{"formula": "4H-carborundum", "sg": "P6₃mc", "case": "Be at the Si position neighboring F at the C position, 4H polytype, charge 0, spin 1/2, on the hexagonal site of Si and the quasi-cubic site of C, about C1 symmetry, nucleus: Si with 4 C at 1.88 to 1.89 Å, 2.91 Å from the atom with the most spin", "xc": "HSE06 hybrid DFT", "remark": "this charge is never the stable one; the isotropic part lacks core polarization", "smallest-magnitude principal value of the ²⁹Si hyperfine tensor [MHz]": -32.3, "median-magnitude eigenvalue of A(²⁹Si) [MHz]": -33.5, "largest-magnitude principal component of A(²⁹Si) [MHz]": -39.1}